When CoPt3O6 (Cmmm) is calculated with PBEsol (remark: not the ground state), the calculated electronic gap between occupied and empty levels is 0.000 eV.